Calculated properties

CsInS₂ in R3̄m / PET-OMAD-S (machine-learned potential) / ΔH_f: -0.91 eV per atom
As₄S₅ in P2₁ / rVV10 / ΔH_f: -0.18 eV per atom
InGa5Al2P8 in R3m / DFT-PBEsol / ΔH_f: -0.41 eV per atom
TaAg₂In in P2/m / DFT-PBEsol / ΔH_f: 0.23 eV per atom
LiAgSO₄ in I4̄ / DFT-PBEsol / ΔH_f: -1.45 eV per atom
full-Heusler ScAu₂Al / RPA@r2SCAN / ΔH_f: -0.69 eV per atom
BaZrCu in P4/nmm / DFT-HSE06 / ΔH_f: 0.20 eV per atom
LiNbIrGa in F4̄3m / BEEF-vdW / ΔH_f: -0.56 eV per atom
NaGaTe₂ in I4/mcm / rVV10 / ΔH_f: -0.57 eV per atom
LiZrCu₄ in F4̄3m / BEEF-vdW / ΔH_f: -0.09 eV per atom
HfPbSi2CGe3 in Cm / DFT-r2SCAN / ΔH_f: 0.29 eV per atom
HfZrTaCu in I4/mmm / r2SCAN+SOC / ΔH_f: 0.06 eV per atom
Zn₂GeSe₄ in I4̄2m / DFT-PBEsol / ΔH_f: -0.48 eV per atom
MgPbP2 in I-42d / DFT (LDA) / ΔH_f: -0.11 eV per atom
As₄Se₃ in Pnma / r2SCAN+D3(BJ) / ΔH_f: -0.08 eV per atom
GdLuCo₂Si₂ in Imma / MACE-MPA-0 (machine-learned potential) / ΔH_f: -0.74 eV per atom
Mg₄IrCu in I422 / DFT-HSE06 / ΔH_f: -0.32 eV per atom
YRu₂Ga₂C in P4/mmm / DFT-r2SCAN / ΔH_f: -0.49 eV per atom
Ca₂La₂Ru in P4/mmm / vdW-DF-C09 / ΔH_f: -0.05 eV per atom
MgGa₂GeO₆ in R3 / MACE-MPA-0 (machine-learned potential) / ΔH_f: -2.12 eV per atom
CuNiSn₄ in P4/mmm / r2SCAN+rVV10 / ΔH_f: -0.04 eV per atom
MoPd₃ in Pmmn / optPBE-vdW / ΔH_f: -0.07 eV per atom
OsTlCl₆ in R3̄m / r2SCAN+rVV10 / ΔH_f: -0.86 eV per atom
Al₂AsSb in I4̄2d / rSCAN (remark: doubtful: it includes the strain energy of another functional's geometry) / ΔH_f: -0.44 eV per atom